DFT results

HSE06 hybrid DFT gives O_P in CuAu-ordered Ga2AsP (remark: further charges may be stable) a transition level above valence band (+1/-1) of 1.09 eV and a transition level below conduction band (+1/-1) of 0.80 eV. r2SCAN meta-GGA gives the (001) face of yttrium cadmium germanide Y2CdGe2 (P4/mbm) (top layer 2 Y, then CdGe2 and, on the other side, top layer CdGe2, then 2 Y) a mean surface energy of 1.70 J/m² and a mean tensile surface stress averaged over directions of 0.0 N/m. r2SCAN meta-GGA predicts that the (20-1) surface of Li2O2 (C2/m) (ending in Li over O) has a tensile surface stress averaged over directions of 0.7 N/m. HSE06 hybrid DFT predicts that H_i in magnesium zinc telluride MgZnTe2 (P-4m2) has a transition level above valence band (+1/-1) of 1.23 eV and a transition level below conduction band (+1/-1) of 1.31 eV. HSE06 hybrid DFT predicts that Si_Al in lanthanum zinc aluminum sulfide La3ZnAlS7 (P6_3) (remark: further charges may be stable) has a transition level above valence band (+1/-1) of 2.80 eV and a transition level below conduction band (+1/-1) of 0.51 eV. r2SCAN meta-GGA gives a random alloy of Al0.733Mn0.267As (F-43m) a formation energy of -0.5 eV/atom. HSE06 hybrid DFT predicts that Al_Mo in orthorhombic Al2Mo3O12 (8d site (0.15, 0.1, 0.38)) has a transition level above valence band (-2/-3) of 4.28 eV and a transition level below conduction band (-2/-3) of 1.00 eV. r2SCAN meta-GGA gives the (110) face of ZrFe4Al8 intermetallic (I4/mmm) (top layer a half-occupied layer of Fe, then 2 Al) a moment within spheres of topmost atoms (Fe) of 2.73 μB. r²SCAN+rVV10 with HSE06 band edges gives Sb on Se's site in AgScP2Se6 (P-31c) (in the growth that favours it most) (remark: further charges may be stable) a formation energy with Fermi level in mid gap of 1.75 eV. HSE06 hybrid DFT predicts that the ilmenite-type ZnGeO3 (0001) surface (R-3) (top layer Zn, then 3 O, from the bulk band edges) has an electron affinity of 3.1 eV. HSE06 hybrid DFT predicts that Ca_Ga–As_N in gallium nitride GaN (remark: As_N–Ca_Ga can rearrange into a lower defect) has a binding energy (positive if they attract) (Fermi level at mid-gap) of -0.41 eV, a binding energy (positive if they attract) (Fermi level at the conduction band's bottom) of -0.41 eV and a binding energy (positive if they attract) (between neutral defects) of 0.39 eV. r2SCAN meta-GGA predicts that a dilute Cr solute in Sc5Ge3 (P63/mcm) (remark: it replaces Sc; with a chemical potential of -0.85 eV for the replaced atom) has a heat of solution from its element of 0.70 eV. r2SCAN meta-GGA predicts that the stannite-type CuZn2InSe4 (110) surface (top layer Se, then 2 Zn, from the bulk band edges) has an ionization energy of 5.4 eV. HSE06 hybrid DFT predicts that the double perovskite Ca2AlTaO6 (10-1) surface (top layer 2 O, then O, from the bulk band edges) has an ionization energy of 7.6 eV. r²SCAN with HSE06 band edges predicts that interstitial H in Ca3BN3 (P4/mmm) (remark: further charges may be stable) has a transition level above valence band (+1/-1) of 1.18 eV and a transition level below conduction band (+1/-1) of 0.15 eV. r2SCAN meta-GGA predicts that the (10-10) face of lithium dysprosium antimonide Li3DySb2 (P-3m1) (top layer Li (out of LiSb), then Sb (out of LiSb) and LiDy) has an outer atoms move out from slab middle (Li) of 0.09 Å. r2SCAN meta-GGA predicts that the (010) face of BaMoO3(SeO3) (P2_1/c) (top layer a half-occupied layer of O, then O, Mo, a half-occupied layer of O and Se) has a tensile surface stress averaged over directions of -0.2 N/m. HSE06 hybrid DFT gives the (0001) face of potassium lithium aluminum hydride K2LiAlH6 (R-3m) (top layer a half-occupied layer of Li, then K, from the bulk band edges) an ionization energy of 3.9 eV. r2SCAN meta-GGA predicts that the (010) face of hafnium aluminum nitride Hf3AlN (Cmcm) (top layer a half-occupied layer of Al, then 2 Hf) has a work function of 3.9 eV. r2SCAN meta-GGA predicts that a dilute Si impurity in TiW3 intermetallic (Fm-3m) (remark: it replaces W) has a heat of solution at saturation of 1.38 eV and a change of volume of -2.3 Å³ per solute atom. r²SCAN with HSE06 band edges gives O_i in strontium tantalum oxide Sr4Ta2O9 (P6_3/m) (remark: further charges may be stable) a zero phonon line (electron capture at charge -1) of 3.30 eV, a relaxation energy (electron capture at charge -1) of 1.60 eV, an emission peak if radiative (electron capture at charge -1) of 1.70 eV and an emission width at 300 K (electron capture at charge -1) of 0.79 eV. r2SCAN meta-GGA predicts that the SrBON (011) surface (P2_1/c) (top layer SrN, then SrO) has a calculated gap at face of 2.28 eV. HSE06 hybrid DFT gives C6H5AgN2O2S (P21/c) a calculated layer band gap of 3.42 eV. r²SCAN with HSE06 band edges predicts that S_i in spinel Y2MgS4 (Fd-3m) (at the chemical potential limit most favorable to the defect) has a formation energy with Fermi level in mid gap of 1.18 eV.